Calculated properties

Ti₃Co₄Al₅ (space group Pm, #6) by PBEsol -> mean separation ⟨d⟩ between titanium and its 12 closest neighbors 2.663 Å